Calculated properties

crystal, space group, system, theory, remark, result
the reaction Ir(C2H4)2(acac)* + O* → Ir(C2H4)2* + CH3C(O)2CHC(CH3)O* on Ir(211), -, acac: acetylacetonate, harmonic transition-state theory on optB88-vdW//rev-vdW-DF2, "the same calculation in rev-vdW-DF2 missed its lab check on barriers; only an estimate, as no saddle converged", "log10 of the site-normalized forward rate constant in s⁻¹ at unit coverages, 200 °C -9.5; log10 of the site-normalized forward rate constant in s⁻¹ at unit coverages, 300 °C -5.5; log10 of the site-normalized forward rate constant in s⁻¹ at unit coverages, 400 °C -2.6; 300 °C reverse rate constant per site at unit coverages, log10(k/s⁻¹) -13.8"
rhodium silicide RhSi, #198, "free-standing [100] NW (diameter 0.84 nm), 20 atoms per unit cell, composition Rh10Si10, T = 300 K, transport along the wire axis", PBEsol on rescaled r2SCAN geometries, not checked against measurements, G_ball (ΔEF = -0.2 eV) 2.82 G₀; G_ball (ΔEF = -0.1 eV) 1.85 G₀; G_ball (ΔEF = +0.1 eV) 2.12 G₀; G_ball (ΔEF = +0.2 eV) 2.76 G₀
gas-phase reaction MoOBr4 → MoOBr3 + Br, -, -, a collision-limit estimate on ωB97M-V//PBE0-D3(BJ) with Lindemann falloff, "not checked against measurements; unsure, as CCSD(T) disagrees", "upper bound on the rate constant as log10(k/s⁻¹), 300 °C, 100 Pa N2 4.3"
bare TiN(100), -, "ordered monolayer of the phosphonic acid C4H11O3P (R-PO(OH)2 → RPO3* + H2, R = butyl), 4.48 molecules per nm², 2 per cell", rev-vdW-DF2, -, "number of gauche defects in the chains 0 per cell; avg. no. of bonds to substrate 2.5 per molecule; avg. bond length, adsorbate O to substrate Ti 1.91 Å"
amorphous In-Ga-Zn oxide (In:Ga:Zn = 3:1:2), -, "O atom (bonded to 2 In, 1 Ga and 1 Zn; 3.17 Å from the defect) at an O vacancy (charge 0; the missing O was bonded to 2 In and 1 Ga; nearest metals In at 1.7 Å, In at 1.9 Å, Ga at 2.3 Å, In at 3.3 Å and In at 3.7 Å)", r²SCAN, "such values missed their lab check; a learned potential made the glass; it may ionize in a larger cell; the sign means little, as η is near 1", ¹⁷O QCC (C_Q) -4.66 MHz; η (EFG) 0.97
cobalt silicide CoSi, #198, "freestanding 1.27-nm-thick (111)-oriented thin film, Co-terminated upper face with the next Si layer 0.71 Å below the cut, dissimilar lower face, 20 atomic layers", PBEsol on rescaled r2SCAN geometries, functionals differ widely on its moments, largest local magnetic moment on any atom 0.35 μB; lowest site magnetic moment (largest moment taken as positive) -0.05 μB; sum of local magnetic moments per 40-atom cell 2.95 μB
Si, #194, "(0001) intrinsic stacking fault with ...ABABCACA... stacking, with a periodicity of 51 Å", TASK on r2SCAN geometries, not checked against measurements; a shift away from the gap comes only from the repetition, "calculated band-gap shrinkage -0.021 eV; ΔEv relative to the perfect crystal -0.020 eV; conduction-band-edge shift with respect to the defect-free crystal, ΔE_CBM 0.001 eV"
gas-phase electron-impact dissociative ionization e + RuOCl2 → RuCl2⁺ + O + 2e, -, -, CCSD(T)//ωB97X-D3(BJ), not checked against measurements; some of this molecule's thresholds have a large triples correction; a ground state's spin is unsure; spin-contaminated, thermochemical onset at 0 K 14.15 eV
"AlN:B,Y (12.5 and 12.5 cat%, respectively), layered hexagonal structure with the layers fixed flat", -, "σ = 0, single SQS configuration, Al36B6Y6N48", r2SCAN+rVV10, not checked against measurements, a lattice parameter 3.369 Å; unit-cell dimension along the c axis 4.279 Å
the reaction CH2NH2* → CH2NH* + H* on Si-terminated IrSi(011) (axes b < a < c), -, -, harmonic transition-state theory on RPBE//rev-vdW-DF2, -, "log10(kf/s⁻¹) at 200 °C 4.0; log10(kf/s⁻¹) at 300 °C 5.6; log10(kf/s⁻¹) at 400 °C 6.7; 300 °C reverse rate constant per site at unit coverages, log10(k/s⁻¹) 6.0"
a-Ga2O3, -, "O atom (bonded to 3 Ga; 3.56 Å from the defect) at interstitial H (charge +1; as a hydroxyl; nearest metals Ga at 2.3 Å, Ga at 2.3 Å, Ga at 2.8 Å, Ga at 2.8 Å and Ga at 3.2 Å)", r²SCAN, "not checked against measurements; a learned potential made the glass; without the cell's charged background, about 0.2 eV higher per unit of positive charge; with the core hole its sign may differ", "initial-state O 1s core-level binding energy shift relative to the O average in the defect-free film 0.39 eV; ΔEB(O 1s, initial state) with respect to the same site in the defect-free cell 0.09 eV"
isolated neutral Os–Pt diatomic system, -, "lowest state found, E(AB) − E(A) − E(B)", scalar-relativistic LDA, "not checked against measurements; lacks spin-orbit coupling, which matters here", pair potential V(r) at r = 1.1 Å 185.0 eV; pair potential V(r) at r = 1.2 Å 111.4 eV; pair potential V(r) at r = 1.3 Å 65.94 eV; pair potential V(r) at r = 1.4 Å 37.92 eV; pair potential V(r) at r = 1.5 Å 20.66 eV; pair potential V(r) at r = 1.6 Å 10.08 eV
pristine InP(110), -, "surface In atom (bonded to 3 P, and to O of the adsorbate; 0.5 Å below the adsorbate-free surface's top heavy atom) beside intact adsorbed MeOH, 0.68 nm⁻² coverage", PBEsol ΔSCF on r2SCAN+rVV10 geometries, "its lab check passed, but had no case like this; its calibration, in a metal, may not carry over", "In 3d5/2 BE (vs. E_vac of the adsorbate-free surface, one-point calibration to experiment) 449.23 eV"
OH* → H* + O* on Al/Ni-terminated NiAl(110), -, -, harmonic transition-state theory on RPBE//rev-vdW-DF2, -, "log10(kf/s⁻¹) at 200 °C 4.2; log10(kf/s⁻¹) at 300 °C 5.6; log10(kf/s⁻¹) at 400 °C 6.7; 300 °C reverse rate constant per site at unit coverages, log10(k/s⁻¹) 3.1"
[As(C2O4)(OH)](aq), -, "trigonal pyramidal, singlet, ligand bound by 2 carboxyl O; ligand, in any protonation state: oxalate", B3LYP-D4/C-PCM with no outer waters, -, harmonic frequency of the highest-energy normal mode 3729 cm⁻¹
a-InGaZnO4 model prepared by cooling at 270 K/ps, -, "In atom (bonded to 5 O; 3.87 Å from the defect) at an O vacancy holding one H (charge +1; as H on metal; the missing O was bonded to 2 In and 1 Ga; nearest metals Ga at 1.9 Å, In at 2.3 Å, In at 2.6 Å, Zn at 2.8 Å and In at 3.1 Å)", r²SCAN, "such values missed their lab check, which had only other elements; a learned potential made the glass", QCC C_Q for In-115 -108 MHz; η (EFG) 0.87
Cu, #225, substitutional V on the Cu site at the (111) intrinsic stacking fault, r²SCAN, -, m_V at the fault-plane nearest site 2.08 μB; μ(V) far from the fault 2.01 μB
SiI4* → SiI3* + I* on the Si-terminated tetragonal MoSi2(112) surface, -, -, optB88-vdW//rev-vdW-DF2, not checked against measurements; an adsorbate has partly split, ΔE_rxn (species adsorbed separately) -0.48 eV
unpassivated clean GaN(10-10) surface, -, "reaction Al(CH3)3(g) → Al(CH3)2* + CH3* (dissociative adsorption; Al(CH3)2 goes to the N atom and CH3 to the Ga atom) at two top atoms that surface each other across a trough (bare Ga and bare N), surface supercell of 1.32 nm²", r2SCAN+rVV10, -, "ΔE_ZPE of the intrinsic activation barrier (adsorbed state → TS) 0.02 eV; zero-point correction to ETS, with the separated reactants as the zero of energy 0.01 eV; zero-point correction to E_ads before reaction -0.01 eV; zero-point vibrational contribution to the energy of reaction, with the separated reactants as the zero of energy and the product as the final state 0.03 eV"
brookite-type TiO2 in which zirconium replaces 3 of the titanium atoms in 8 formula units, -, "single SQS, zero stress, space group P1", r2SCAN+rVV10, not checked against measurements; the brookite cell is partly reconstructed; the brookite cell's phonons weren't tested, mean distance between titanium and its coordinating neighbours 1.944 Å; effective CN of Ti atoms 5.6; mean distance between zirconium and its coordinating neighbours 2.097 Å; effective CN of Zr atoms 6
"Si0.5Ge0.5(100)-p(2×2) (clean, buckled dimers)", -, "recoil ejection of Ge from the surface, kick 50° from the outward normal at a random open azimuth to the Ge atom, which has 2 Ge-Ge and 1 Ge-Si bonds to the surface and is outermost, 1.22 nm² cell at 0 K", HSE06 on r2SCAN geometries, not checked against measurements, neutral Ge removal energy at frozen geometry 5.56 eV
gaseous Ti(SiH3)Cl3, -, name: trichloro(silyl)titanium, ωB97X-D3(BJ), -, zero point energy (ZPE) 0.794 eV; lowest harmonic wavenumber ν̃_min 77 cm⁻¹; max. harmonic vib. freq. 2263 cm⁻¹
an interstitial O2 molecule in amorphous In-Zn oxide (In:Zn = 1:2), -, "at a site beside a void where it rests at charge 0 as a triplet O2 molecule, with O bonded to In at 2.38 Å, and O bonded to In at 2.57 Å", r²SCAN, "a learned potential made the glass; not checked against measurements, and a related check on crystals missed; one site in one model", (0/−) level's depth below the conduction band minimum 0.63 eV
zinc-blende GaAs, F-43m, interstitial Mn, HSE06, a lower state may be missing; this method missed its lab check on levels, ZPL (h⁺ capture at q = +1) 1.15 eV